First-principles data

With CCSD(T)//ωB97X-D3(BJ), we obtain for gaseous B(SiH3) (name: (silyl)boron) (remark: not checked against measurements; a structure keeps a stray imaginary mode) an IE_v of 8.50 eV, an IE_ad of 8.28 eV, a vertical EA of 0.72 eV and an adiabatic EA of 0.89 eV.
Calculations on gaseous AlF(NH2) (name: amidofluoroaluminium) with r2SCAN-D4//ωB97X-D3(BJ) (remark: not checked against measurements) yield an IE_v of 8.67 eV, an IE_ad of 7.73 eV, a vertical EA of 0.99 eV, an adiabatic EA of 1.26 eV and a vertical photodetachment energy of the anion of 1.54 eV.
Calculations on gaseous In(NHMe) (name: (methylamido)indium) with PBE0-D3(BJ)//ωB97X-D3(BJ) (remark: not checked against measurements) yield an IE_v of 7.78 eV and an IE_ad of 7.15 eV.
With PBE0-D3(BJ)//ωB97X-D3(BJ), we obtain for gaseous SnMe3(CH2SiMe3) (name: trimethyl(trimethylsilylmethyl)tin) (remark: not checked against measurements) an IE_v of 8.78 eV and an IE_ad of 8.08 eV.
Calculations on gaseous WFCl (name: chlorofluorotungsten) with ωB97M-V//ωB97X-D3(BJ) (remark: not checked against measurements; includes a large, rough spin-orbit shift; a ground state's spin is unsure) yield an IE_v of 8.61 eV.
With PBE0-D3(BJ)//ωB97X-D3(BJ), we obtain for gaseous AlCl3(OH2) (name: aquatrichloroaluminium) (remark: not checked against measurements) an IE_v of 10.70 eV, an IE_ad of 10.20 eV, a vertical EA of 0.30 eV, an EA_ad (anion is a loosely bound fragment complex) of 0.85 eV and an E(neutral) − E(anion) at the optimised anion geometry (weakly bound fragments) of 5.93 eV.
Calculations on gaseous HfCp2H2 (name: bis(cyclopentadienyl)dihydridohafnium) with B2GP-PLYP-D3(BJ)//ωB97X-D3(BJ) (remark: not checked against measurements; an electronic state is unsure) yield an IE_v of 9.02 eV.
With CCSD(T)//ωB97X-D3(BJ), we obtain for gaseous Y(OH)3 (name: trihydroxoyttrium) (remark: not checked against measurements) an IE_v of 10.70 eV and an IE_ad of 9.90 eV.
With ωB97M-V//ωB97X-D3(BJ), we obtain for gaseous InH2(OEt) (name: ethoxodihydridoindium) (remark: not checked against measurements) an IE_v of 9.45 eV, an IE_ad of 8.60 eV, a vertical EA of 0.05 eV, an adiabatic EA of 0.70 eV and a vertical photodetachment energy of the anion of 1.54 eV.
Calculations on gaseous TeH(SiH3) (name: hydrido(silyl)tellurium) with CCSD(T)//ωB97X-D3(BJ) (remark: not checked against measurements) yield an IE_v of 8.73 eV, an IE_ad of 8.53 eV, an adiabatic EA of 0.06 eV and a vertical photodetachment energy of the anion of 1.27 eV.
With B2GP-PLYP-D3(BJ)//ωB97X-D3(BJ), we obtain for gaseous InMe2(SiMe3) (name: dimethyl(trimethylsilyl)indium) (remark: not checked against measurements) an IE_v of 7.99 eV, an IE_ad of 7.16 eV, an adiabatic EA of 0.42 eV and a vertical photodetachment energy of the anion of 1.07 eV.
Calculations on gaseous POCl (name: chlorooxophosphorus) with PBE0-D3(BJ)//ωB97X-D3(BJ) (remark: not checked against measurements) yield an IE_v of 11.13 eV, an IE_ad of 10.89 eV, a vertical EA of 1.14 eV, an adiabatic EA of 1.45 eV and a vertical photodetachment energy of the anion of 1.76 eV.
With PBE0-D3(BJ)//ωB97X-D3(BJ), we obtain for gaseous Fe(CO)(NO)2 (name: carbonyldinitrosyliron) (remark: not checked against measurements) an IE_v of 8.17 eV, an IE_ad of 7.77 eV, a vertical EA of 1.23 eV, an adiabatic EA of 1.50 eV and a vertical photodetachment energy of the anion of 1.61 eV.
Calculations on gaseous SiH3(OMe) (name: methoxysilane) with ωB97M-V//ωB97X-D3(BJ) (remark: not checked against measurements) yield an IE_v of 10.65 eV and an IE_ad of 10.09 eV.
Calculations on gaseous Ru(C4H6)(CO) (name: (butadiene)(carbonyl)ruthenium) with ωB97M-V//ωB97X-D3(BJ) (remark: not checked against measurements) yield an IE_v of 7.58 eV, an IE_ad of 6.91 eV, a vertical EA of 0.51 eV, an adiabatic EA of 0.84 eV and a vertical photodetachment energy of the anion of 1.09 eV.
Calculations on gaseous ZrCl3(OSiH3) (name: trichloro(siloxo)zirconium) with r2SCAN-D4//ωB97X-D3(BJ) (remark: not checked against measurements) yield an IE_v of 10.61 eV, an IE_ad of 10.67 eV, a vertical EA of 0.38 eV, an adiabatic EA of 1.21 eV and a vertical photodetachment energy of the anion of 2.04 eV.